[rSCAN] AgTeF6 [Fm-3m]: average DOS within approximately ±0.2 eV of the Fermi level = 0.173 states/eV per atom
[DFT (r2SCAN)] TaPdCu₄ [#216]: average DOS within approximately ±0.2 eV of the Fermi level = 0.557 states/eV per atom, ħω_p (directional average) = 4.023 eV, ρ_0λ averaged over transport directions = 10.89 10⁻¹⁶ Ω m²
[DFT (r2SCAN)] B19′ NiTi: average DOS within approximately ±0.2 eV of the Fermi level = 0.501 states/eV per atom, mean carrier speed at the Fermi energy = 2.707 10⁵ m/s
[hybrid DFT (HSE06)] BaPd₂P₂ [#139]: average DOS within approximately ±0.2 eV of the Fermi level = 0.495 states/eV per atom